First-principles data

- Al₂InN₃ (No. 44): DFT (PBEsol) average volume per atom 12.1 Å^3/atom
- ZIS (ZnIn₂S₄), isolated sheet, bilayer, one layer rotated by 180°, S directly above Zn: DFT-LDA (remark: doubtful) DOS within ~0.2 eV of EF 0.119 states/eV per atom
- NiCoTe₄ (No. 164), superlattice, 1/1 stacking: AM05 DOS within ~0.4 eV of EF 0.599 states/eV per atom
- MoReW₂Se₈ (No. 187), superlattice, 1/1 stacking: DFT (PBE) DOS within ~0.4 eV of EF 0.253 states/eV per atom, near-EF spin polarization 13.57 %, maximum site-projected spin moment 0.305 Bohr magnetons
- Th2P2SeS (P4mm), 1 + 1 superlattice: vdW-DF-cx (remark: doubtful: the cells may differ in a second way, such as a distortion that only some of them made, so their differences needn't come from the stated change) DOS within ~0.4 eV of EF 0.318 states/eV per atom
- Ta2ZrNbSi3Ge (Pm), 1 + 1 superlattice: MACE-MPA-0 (machine-learned potential) Debye temperature from elastic wave velocities 355.4 K
- PtAu (P4/mmm), 3 + 3 superlattice: DFT (PBE) average volume per atom 16.8 Å^3/atom
- SnGe₃S₂TeSe (No. 6), superlattice, 1/1 stacking: DFT-LDA electron effective mass m* 0.35 m₀
- SnMgAg₂Y₂ (No. 156), superlattice, 1/1 stacking: r2SCAN meta-GGA DOS within ~0.4 eV of EF 0.639 states/eV per atom
- VS2, sheet: r2SCAN meta-GGA maximum site-projected spin moment 0.970 Bohr magnetons
- Ta₂CN (No. 189), superlattice, 1/1 stacking: r2SCAN meta-GGA density 13.63 g/cc, mean distance to the closest neighbouring atom 2.103 Å, lattice parameter a 5.268 Å, c-axis length 5.897 Å, mean nearest-neighbour (NN) distance of nitrogen for a coordination number of 5 2.182 Å, mean nearest-neighbour (NN) distance of carbon for a coordination number of 5 2.154 Å
- 1T-hafnium disulfide (No. 164): PET-OMAD-S+D3(BJ) (machine-learned potential) average volume per atom 20.3 Å^3/atom
- Cu₂Ni₄PtCo (No. 156), superlattice, 1/1 stacking: rSCAN net spin moment 0.58 Bohr magnetons per atom
- Sb₂SeTe₂, isolated sheet: DFT-LDA calculated band gap 0.80 eV
- VCrMo2N4 (P-3m1), 2 + 2 superlattice: DFT (PBE) (remark: doubtful) density 7.855 g/cc, mean distance to the closest neighbouring atom 2.087 Å, lattice parameter a 2.805 Å, c-axis length 21.77 Å, mean nearest-neighbour (NN) distance of chromium for a coordination number of 6 2.047 Å, mean nearest-neighbour (NN) distance of vanadium for a coordination number of 6 2.072 Å
- RuMo₂TiCN (No. 44), superlattice, 1/1 stacking: r2SCAN meta-GGA average volume per atom 11.9 Å^3/atom
- ordered InSe₀.₅S₀.₅, isolated sheet, bilayer, one layer rotated by 180°, Se directly above In: PBE+D3(BJ) interlayer binding energy of the bilayer 0.289 J/m2
- platinum disulfide (PtS₂), isolated sheet, bilayer, 0° twist, S over deeper-lying S: rev-vdW-DF2 E_vac − E_VBM 5.74 eV
- MoReW₆ (No. 47), superlattice, 2/2 stacking: optB86b-vdW (remark: doubtful: it includes the strain energy of another functional's geometry) formation enthalpy 0.11 eV/atom
- AsSbSe₂Te, isolated sheet, bilayer, parallel stacking, Se over Se: HSE06@PBE (remark: doubtful) E_vac − E_VBM 5.51 eV
- TiHfCN (No. 156), superlattice, 1/1 stacking: DFT-LDA formation enthalpy -1.39 eV/atom
- tantalum diselenide (TaSe₂), isolated sheet: DFT (PBEsol) (remark: doubtful: it includes the strain energy of another functional's geometry) formation enthalpy -0.80 eV/atom
- Ni₂PtPdCo₂Fe₂ (No. 47), superlattice, 2/2 stacking: DFT (PBEsol) density 11.37 g/cc, mean distance to the closest neighbouring atom 2.534 Å, lattice parameter a 3.573 Å, unit-cell edge length b 3.595 Å, c-axis length 14.75 Å, mean nearest-neighbour (NN) distance of palladium for a coordination number of 12 2.557 Å
- ordered Sn₀.₅Ge₀.₅Te (No. 8): DFT (PBE) formation enthalpy -0.18 eV/atom